{"compound": "alpha-silicon nitride", "system": "rhenium-on-silicon substitution, on the 6c site with 4 N neighbours at a mean 1.74 Å", "method": "DFT-HSE06", "distance from the Re atom to its nearest neighbour, N (charge -1) [Å]": 1.90, "displacement of the Re atom from the lattice site (charge -1) [Å]": 0.42, "distance from the Re atom to its nearest neighbour, N (charge -3) [Å]": 2.03, "displacement of the Re atom from the lattice site (charge -3) [Å]": 0.49, "distance from the Re atom to its nearest neighbour, N (charge -4) [Å]": 2.02, "displacement of the Re atom from the lattice site (charge -4) [Å]": 0.65}
{"compound": "ScAl7N8", "space_group": "Cm, No. 8", "system": "rhenium-on-scandium substitution, an ordered alloy", "method": "DD-RSH-CAM", "distance from the Re atom to its nearest neighbour, N (charge -2) [Å]": 1.83, "displacement of the Re atom from the lattice site (charge -2) [Å]": 0.72}
{"compound": "hexagonal boron nitride", "system": "rhenium-on-boron substitution", "method": "DD-RSH-CAM", "distance from the Re atom to its nearest neighbour, N (charge -1) [Å]": 1.96, "displacement of the Re atom from the lattice site (charge -1) [Å]": 1.37, "distance from the Re atom to its nearest neighbour, N (charge -2) [Å]": 1.99, "displacement of the Re atom from the lattice site (charge -2) [Å]": 1.37}